We ran r²SCAN+rVV10 on a free-standing (-101) film of 8 cation layers cut from monoclinic (P21/c) ZrO2 (with 5 H2O taken up on each face per 35 Å² cell) (remark: the same calculation in HSE06 missed its lab check; some molecules are loosely bound and turn easily; sensitive to the arrangement of H; the k-mesh can miss a band edge) and found that its ionisation potential from the bulk valence band maximum averaged over the two faces is 6.24 eV.